Computed values

NH3(ads) on NH-precovered Rh(211) with a NH areal density of 9.4 × 10^14 cm⁻² (lateral cell area: 1.07 nm²) was studied in rev-vdW-DF2, where its maximum N-H bond length within the adsorbate equals 1.04 Å.